Simulation summary

1. KTl₃Se₂ (C2/m): HSE06 theoretical bandgap energy 0.79 eV
2. La₂NiGaSn₅ (Amm2): r2SCAN theoretical bandgap energy 0.00 eV
3. Ba3Hf2O7 (I4/mmm): HSE06 theoretical bandgap energy 5.19 eV
4. LiGe₃SbTe₅ (R3m): HSE06+D3 theoretical bandgap energy 0.76 eV